DFT results

Compound; System; Functional; Remark; ⁷¹Ga QCC (C_Q) [MHz]
amorphous InGaZnO4 (a-InGaZnO4); Ga atom (bonded to 4 O at 1.81 to 1.92 Å), defect-free quenched configuration #2; HSE06 on r²SCAN geometries; "such values missed their lab check; a learned potential made the glass"; -17.2